First-principles data

At the optB88-vdW//rev-vdW-DF2 level, the decomposition of adsorbed RuO(Me-amd) to adsorbed Ru(Me-amd) and adsorbed O on ruthenium (10-11) (Me-amd: N,N'-dimethylacetamidinate) (remark: the same calculation in rev-vdW-DF2 missed its lab check) shows an activation barrier from the adsorbed reactant of 0.33 eV.
At the r²SCAN+rVV10//rev-vdW-DF2 level, the dissociation step *Al(CH3)Cl2 → *AlCl2 + *CH3 on the (321) facet of Mo (remark: the same calculation in rev-vdW-DF2 missed its lab check) shows an activation barrier from the adsorbed reactant of 0.40 eV and an energy of the transition state relative to the gas-phase reactant of -3.09 eV.